tetragonal CoPtSnO6 (space group P42nm) | r2SCAN+U | B/G 2.50 | longitudinal speed of sound 6.54 km s⁻¹ | transverse acoustic velocity 3.34 km s⁻¹ | average speed of sound 3.74 km s⁻¹ | TD 500 K | κL,min 1.5 W/(m·K)